DFT results

crystal, space group, case, theory, result
YbNi4Cd, F-43m, ε_biax = -2% in the (111) plane, DFT (PBEsol), "density of states within about 0.2 eV of the Fermi level 2.710 states/eV per atom; energy relative to the unstrained cell 10.04 meV/atom; mean in-plane stress, positive in tension -6.169 GPa"
Ta3Ru, Pm-3n, -, HSE12s, density of states within about 0.2 eV of the Fermi level 0.510 states/eV per atom